crystal  case  functional  remark  result
Al on Si's site near the interface of SiO2 on the polar faces of Al0.25Ga0.75N  5.7 Å into the amorphous SiO2 from interface 2, the N face, (000-1), of Al0.25Ga0.75N against SiO2, at a site bonded to 4 O  r²SCAN  one site in one model; one charge is only metastable; includes a wider rearrangement of the stack; involves a charge at which the stack's own anions bond to each other; not converged with the cell's size; the same calculation in HSE06 missed its lab check  E_t − E_v (+2/0), Al0.25Ga0.75N -0.20 eV
Ga-site vacancy close to the interface of Si3N4 on the polar Al0.25Ga0.75N faces  Al0.25Ga0.75N (000-1) N-face against Si3N4, interface 2, 3.9 Å into Al0.25Ga0.75N, site bonded to 4 N  r²SCAN  one site in one model; the defect moves or rebonds away from this site; the same calculation in HSE06 missed its lab check  E_t − E_v (+3/+1), Al0.25Ga0.75N 0.16 eV
substitutional Ga on the Al site near the interface of Al2O3 on Al0.25Ga0.75N(0001)  1.2 Å from the N-face Al0.25Ga0.75N (000-1) interface (interface 2) into the amorphous Al2O3, bonded to 1 N + 4 O  HISS  one site in one model; the same calculation in HSE06 missed its lab check  E_t − E_v (+1/0), Al0.25Ga0.75N 0.81 eV